DFT results

Within RPBE//r²SCAN+rVV10, the etch step HF(g) → F (on 1 Ga) + H (on 1 O) (HF splitting its H-F bond, starting over Ga and O) on amorphous InGaZnO4 with an OH coverage of 6.9 nm⁻² (1.16 nm^2 surface supercell) (remark: not checked against measurements; one patch of a glass that a learned potential made; other bonds change too; the surface is metastable, as it has a lower form) is found to have a reaction energy of the same dissociation from separated reactants to the lowest-energy product found (bonding may differ from the equation) of -1.13 eV.